## (11-20)-oriented IrLaSbO6 surface in P312, trigonal, film thickness 10.6 Å
r2SCAN results
surface energy per unit area: 1.32 J/m^2

## Ti3TaC4 in Cmmm, orthorhombic, point defect Hf_Ti (site 1 of 2), 1 in every 12 substituted
PBEsol results
lattice parameter a: 6.162 Å
b lattice parameter: 8.707 Å
unit-cell parameter c: 3.083 Å
mean distance between the dopant and its 6 nearest neighbours: 2.212 Å
relative variation of the volume per atom: 1.572 %